Simulation summary

r2SCAN, of the electrons alone run on CsCl-type AgBr in Pm-3m finished: refractive index = 2.414, refractive index anisotropy (Δn) = 0.000; vs expt.: AgBr (Fm-3m): refractive index 2.23 (infrared ATR crystal)
r2SCAN, of the electrons alone, at long wavelengths run on NaLiZnO2 in P3m1, no. 156 finished: refractive index = 1.825, refractive index anisotropy (Δn) = 0.025